Crystal  Space group  System  Theory  Remark  Result  measured
BaMg2  P63/mmc  -  r2SCAN  -  E_f -0.10 eV per atom  formation enthalpy -6.4 kJ/mol (MgZn2 type (C14), 298 K)
Sc2O2(TeO3)  P21/c  -  r2SCAN  -  E_f -2.83 eV per atom  -
Cs10TaAsS8Cl4  Imm2  (110) surface  r2SCAN  -  γ_surf 0.19 J m⁻²  -
thortveitite (Sc2Si2O7)  C2/m  -  r2SCAN+U  -  crystal density 3.39 g cm⁻³; energy above the convex hull of competing phases -31 meV per atom  density 3.3 g/cm³ (thortveitite)
Bi2O2Se  I4/mmm  F_O  a hydrogen-like model (on r2SCAN's band mass)  a hydrogen-like estimate  HSE06 donor ionization energy 0.00 eV; deepest defect energy level above the VBM or below the CBM, whichever is closer (DFT-HSE06) 0.00 eV  -
Zr5C4O  R-3m  -  r2SCAN  -  magnetic moment per atom 0.00 Bohr magnetons per atom  -
YAu3Zn2  P6_3/mmc  -  r2SCAN  -  surface energy γ of the lowest-energy face in its most stable termination 0.93 J m⁻²; work function of the most stable termination of the lowest-energy surface 4.21 eV  -
CrMn6SnN2  P4/mmm  -  r2SCAN  -  magnetic moment per atom 0.46 Bohr magnetons per atom  -
Sc4Sn3  I-43d  -  PBEsol  -  crystal density 5.50 g cm⁻³; energy above the convex hull of competing phases 35 meV per atom; total density of states (TDOS) at EF 0.23 per eV per atom  -
ZnGaON  Pca21  -  r2SCAN  -  average volume per atom 11.6 Å^3/atom  -
CaZnSi2P4  I-4  -  r2SCAN  -  ε∞ (r2SCAN) 9.27  -
Al2Te3  R-3c  -  HSE06  -  calculated smallest valence-to-conduction band separation at the same k-point 0.89 eV; calculated band gap including spin-orbit coupling 0.63 eV  Al2Te3 (phase not stated): band gap 2.4 eV; Al2Te3 (wurtzite, P63mc): optical gap 2.2 eV (300 K)
V15CoC8  Cm  -  r2SCAN  the magnetic order is undecided  highest magnetic moment on any atom 0.96 μ_B; magnetic polarization J 0.06 T; unsigned degree of spin polarisation at EF 6 %; energetic preference for ferromagnetism over the lowest-lying alternative ordering 4 meV per magnetic atom  -
W3Mn3C  Fd-3m  -  r2SCAN  -  average volume per atom 12.8 Å^3/atom  -
YBiTe3  P21/m  -  DD-RSH-CAM with spin-orbit coupling  -  calculated bandgap energy 1.04 eV  -
CuScSnS3  Cmc2_1  (010) surface plane  r2SCAN  -  ionization energy 4.64 eV  -